First-principles data

With r2SCAN+rVV10 shifted to the HSE06 gap, we obtain for MgBr2·2H2O (space group C2/m, no. 12) an index of refraction at 589 nm for light polarized 38° from the c-axis of 1.67, a refractive index along the b axis at 589 nm of 1.68 and a RI at 589 nm (vibration direction 47° from a) of 1.75.

With r2SCAN+U shifted to the HSE06 gap, we obtain for K6Co2O5 (space group P4_2/mnm, no. 136) an ordinary refractive index at 589 nm of 1.80 and a refractive index nc at 589 nm of 1.79.

Calculations on MnFe(PO4)2 (space group Pmn2_1, no. 31) with r2SCAN+U shifted to the HSE06 gap yield an index of refraction for a-polarized light (589 nm) of 1.92, a refractive index along the b axis at 589 nm of 1.97 and a refractive index nc at 589 nm of 1.86.

Calculations on La9Sb16Br3 (space group P63/m) with r2SCAN+rVV10 shifted to the HSE06 gap yield an ordinary refractive index at 589 nm of 2.67 and a refractive index nc at 589 nm of 2.69.

With r2SCAN shifted to the HSE06 gap, we obtain for Ca2Cu2ThS5 (space group C2/m) a RI at 589 nm (vibration direction 47° from a) of 2.70, a refractive index along the b axis at 589 nm of 2.79 and an index of refraction at 589 nm for light polarized 25° from the c-axis of 2.86.

With r2SCAN+rVV10 shifted to the HSE06 gap, we obtain for ScGaBr4 (space group C2/m) a refractive index at 589 nm nearly normal to the bc plane of 2.09, a refractive index along the b axis at 589 nm of 2.25 and an index of refraction at 589 nm for light polarized 3° from the c-axis of 2.53.

With r2SCAN shifted to the HSE06 gap, we obtain for Ag5PS4Br2 (space group Amm2, no. 38) an index of refraction for a-polarized light (589 nm) of 2.52, a refractive index along the b axis at 589 nm of 2.57 and a refractive index nc at 589 nm of 2.48.

Calculations on KY2AgS4 (space group Cmcm) with r2SCAN shifted to the HSE06 gap yield an index of refraction for a-polarized light (589 nm) of 2.49, a refractive index along the b axis at 589 nm of 2.42 and a refractive index nc at 589 nm of 2.52.

With r2SCAN+U shifted to the HSE06 gap, we obtain for BaZnMn2F8 (space group P2/m, no. 10) a RI at 589 nm (vibration direction 32° from a) of 1.51, an index of refraction at 589 nm for light polarized 34° from the c-axis of 1.52 and a refractive index along the b axis at 589 nm of 1.54.

Calculations on C9H3F5O2 (space group P-1) with r2SCAN+rVV10 shifted to the HSE06 gap yield a RI at 589 nm (vibration direction 45° from a) of 1.44, an index of refraction at 53° to the b-axis for a wavelength of 589 nm of 1.86 and an index of refraction at 46° to the b-axis for a wavelength of 589 nm of 2.27.

With r2SCAN+rVV10 shifted to the HSE06 gap, we obtain for Ba5Sb2O2 (space group P4/mmm) an ordinary refractive index at 589 nm of 2.89 and a refractive index nc at 589 nm of 2.99.

With r2SCAN+rVV10 shifted to the HSE06 gap, we obtain for Ba5Cd2As4O2 (space group C2/m, no. 12) a RI at 589 nm (vibration direction 21° from a) of 3.41, a refractive index along the b axis at 589 nm of 3.50 and an index of refraction at 589 nm for light polarized 63° from the c-axis of 3.79.

With r2SCAN shifted to the HSE06 gap, we obtain for KY(NH2)4 (space group C2/c, no. 15) a RI at 589 nm (vibration direction 49° from a) of 1.65, an index of refraction at 589 nm for light polarized 19° from the c-axis of 1.68 and a refractive index along the b axis at 589 nm of 1.68.

With r2SCAN+rVV10 shifted to the HSE06 gap, we obtain for YTa6Cl18 (space group R-3, no. 148) an ordinary refractive index at 589 nm of 1.69 and a refractive index nc at 589 nm of 1.78.

Calculations on CsBaNbS4 (space group P2_1/m, no. 11) with r2SCAN+rVV10 shifted to the HSE06 gap yield a refractive index (589 nm, nearly ⊥ ab plane) of 2.25, a refractive index along the b axis at 589 nm of 2.31 and a RI at 589 nm (vibration direction 8° from a) of 2.34.

With r2SCAN+U shifted to the HSE06 gap, we obtain for CrV2O5 (space group Cc, no. 9) a refractive index nc at 589 nm of 3.01, a refractive index along the b axis at 589 nm of 3.13 and a refractive index at 589 nm normal to the bc plane of 4.27.